Simulation summary

Formula  Space group  Functional  Compression modulus [GPa]
AgNbO3  C2/m  r²SCAN  66
Ag2GeS3  Cmc2_1  r²SCAN  56